Calculated properties

(101) face of alpha-cristobalite SiO$_2$ carrying 4.9 hydroxyls per square nanometre as single silanols, surface O atom (bonded to Si, and to Hf of the adsorbate; 0.3 Å below the adsorbate-free surface's top heavy atom) beside the adsorbed product of the step O-Hf(C5H5)(NMe2)2* + HCOOH → O-Hf(C5H5)(NMe2)(O2CH)* + HNMe2 (earlier: HfCp(NMe2)3 binds at O-H and loses NMe2 as HNMe2), areal coverage of 0.61 per square nanometer
functional: PBEsol ΔSCF on r2SCAN+rVV10 geometries
remark: its lab check passed, but had no case like this; the product may have lower forms
O 1s binding energy (referenced to the vacuum level of the adsorbate-free surface, calibrated to one measured line): 536.44 eV
O 1s relative binding energy (substrate line set to zero): -1.50 eV